DFT results

crystal & case & theory & remark & ¹⁷O C_Q [MHz] \\
\hline
InGaZnO$_4$ in a low-density amorphous state at 5.24 g/cm³ & O atom (bonded to 1 In, 1 Ga and 1 Zn; 3.12 Å from the defect) at an O vacancy holding one H (charge +1; as H on metal; the missing O was bonded to 2 Ga and 1 Zn; nearest metals Ga at 1.8 Å, Ga at 1.9 Å, Zn at 2.6 Å, Zn at 3.0 Å and Zn at 3.2 Å) & LAK on r2SCAN geometries & such values missed their lab check; a learned potential made the glass & 4.92 \\